{"formula": "GeS", "case": "two-dimensional crystal, -0.8% uniaxial strain in its plane, at right angles to a shortest lattice vector", "xc": "PBEsol", "conduction-band effective mass [m_e]": 0.17}
{"formula": "orthorhombic Ti2SiGe", "sg": "Pmmm", "xc": "PBE+SOC", "density of electronic states g(E) within roughly 0.2 eV on either side of the Fermi level [states/eV per atom]": 0.603, "mean carrier speed at the Fermi energy [10⁵ m/s]": 3.688}
{"formula": "tetragonal RbNaCuBr4", "sg": "I-4m2", "xc": "r2SCAN", "calculated E_gap [eV]": 0.32}
{"formula": "hexagonal Ta2NbWC4", "sg": "P-6m2", "case": "-1% biaxial strain in the (0001) plane", "xc": "r2SCAN", "average volume per atom [Å^3/atom]": 11.1}